Simulation summary

r2SCAN run on orthorhombic RbInSe (space group Cmcm) finished: lowest optical phonon at the zone centre (negative if imaginary) = 42.72 cm⁻¹